First-principles data

TlCu4Br5 (space group P-4m2) by r2SCAN+rVV10 => calculated least direct gap 1.02 eV
Cs3NbSe4 (space group #217) by DFT-HSE06 => calculated least direct gap 2.84 eV, density 3.98 g/cm³
KPbIO6 (space group #149) by DFT-HSE06 => calculated least direct gap 3.22 eV
Li3SbO4 (space group #12) by DFT-HSE06 => calculated least direct gap 4.58 eV
BeB2O4 (space group #7) by DFT-r2SCAN => calculated least direct gap 9.22 eV
RbBa2Cr2F11 (space group #139) by r2SCAN+U => calculated least direct gap 4.17 eV
Ba3Si4B4O17 (space group #2) by DFT-r2SCAN => calculated least direct gap 6.02 eV
CaMg4ZnP4 (space group P3m1) by DFT-HSE06 => calculated least direct gap 2.39 eV
PbSnS2 (space group #26) by DFT-HSE06 => calculated least direct gap 1.72 eV
MgSi2O3(SO4)2 (space group C2) by DFT-HSE06 => calculated least direct gap 6.83 eV, density 2.29 g/cm³, energy above competing phases 11 meV/atom
TlLuTe2 (space group #166) by DFT-HSE06 => calculated least direct gap 2.06 eV
Bi2Ge5As2Te11 (space group #160) by DFT-HSE06 => calculated least direct gap 0.54 eV
Ba3Ge7S17 (space group #1) by HSEsol => calculated least direct gap 2.77 eV, density 3.78 g/cm³, energy above competing phases 49 meV/atom
Rb3CuS2 (space group #167) by DFT-HSE06 => calculated least direct gap 3.12 eV
C4N4S4 (space group #12) by HSE06+D3 => calculated least direct gap 2.83 eV, density 1.99 g/cm³, energy above competing phases 339 meV/atom
ordered Cs0.5Rb0.5F2 (space group #141) by PBE0 => calculated least direct gap 5.39 eV, density 3.64 g/cm³, energy above competing phases 8 meV/atom